First-principles data

formula, symmetry, functional, result, experiment
Mg2MnN2, "Immm, No. 71", HSE06 hybrid DFT, theoretical energy gap 0.49 eV, -
Ta9Hg3N4, "P-31m, No. 162", r2SCAN meta-GGA, mean atomic volume 15.0 Å³ per atom, -
As2O5, "P2_1/c, No. 14", r2SCAN+rVV10, mass density 4.86 g cm⁻³; cohesive energy 4.12 eV/atom, As2O5 (P212121): cohesive energy 4.0329 eV per atom (0 K); As2O5 (amorphous): density 4.32 g/cm³ (298 K)
Hf3SnS8, "P-3m1, No. 164", HSE06 hybrid DFT, theoretical energy gap 0.60 eV, -